Task: estimate the r²SCAN+rVV10 on rescaled r²SCAN geometries result for bromine trapped by the silicon vacancy in Mo₃Si (molybdenum silicide) (No. 223) (remark: not checked against measurements; the small cell strains the interstitial, raising its energy).
Answer: log10 of the vacancy concentration per host atom required to trap 50% of the Br at 100 °C -114.5, log10 of the vacancy concentration per host atom required to trap 50% of the Br at 400 °C -63.9 and log10 of the vacancy concentration per host atom required to trap 50% of the Br at 800 °C -40.4